According to r²SCAN, NaBaB₂H₈ (space group R3̄m, No. 166) has a mass density of 2.50 g cm⁻³, an energy of cohesion of 3.23 eV atom⁻¹ and an electronic density of states at the Fermi level N(EF) of 0.17 per eV per atom.
At the r²SCAN level, Tc2Rh (space group Cmcm) shows a mass density of 11.85 g cm⁻³, a formation energy ΔEcp relative to the most competing phases of 28 meV atom⁻¹, an energy of cohesion of 6.15 eV atom⁻¹ and an electronic density of states at the Fermi level N(EF) of 0.78 per eV per atom.
At the r²SCAN level, ThVB4 (space group Pbam) shows a mass density of 8.19 g cm⁻³, a formation energy ΔEcp relative to the most competing phases of -3 meV atom⁻¹, an energy of cohesion of 6.61 eV atom⁻¹ and an electronic density of states at the Fermi level N(EF) of 0.09 per eV per atom.
At the vdW-DF-cx level, BaKTeBr (space group P3m1, No. 156) shows a mass density of 3.91 g cm⁻³.
According to r²SCAN, aluminum orthotantalate (space group I4₁md, No. 109) has a mass density of 7.30 g cm⁻³, a formation energy ΔEcp relative to the most competing phases of 42 meV atom⁻¹ and an energy of cohesion of 6.99 eV atom⁻¹. In the lab, AlTaO4 (alumotantite, Pbcn) shows a density of 7.47 g/cm³.
At the r²SCAN+rVV10 level, Be₂CaNaAs₄ (space group P4mm, No. 99) shows a mass density of 4.19 g cm⁻³, a formation energy ΔEcp relative to the most competing phases of 55 meV atom⁻¹, an energy of cohesion of 3.48 eV atom⁻¹ and an electronic density of states at the Fermi level N(EF) of 0.28 per eV per atom.
At the r²SCAN+rVV10 level, zinc(II) iodide (space group I4̄2d, No. 122) shows a mass density of 4.90 g cm⁻³, a formation energy ΔEcp relative to the most competing phases of -167 meV atom⁻¹ and an energy of cohesion of 2.20 eV atom⁻¹. When ZnI2 (I41/acd) is measured, the cohesive energy is 132 kcal/mol. When ZnI2 (phase not stated) is measured, the density is 4.74 g/cm³ (hexagonal).
According to r²SCAN, Cd₂IBr (space group P3m1, No. 156) has a mass density of 5.00 g cm⁻³, a formation energy ΔEcp relative to the most competing phases of 45 meV atom⁻¹ and an energy of cohesion of 1.81 eV atom⁻¹.